Simulation summary

* CoPt (P4/nmm), (001)-oriented surface: DFT-r2SCAN workfunction 5.26 eV
* ThRu2Si2 (Fddd), (111)-oriented surface: DFT-r2SCAN workfunction 3.43 eV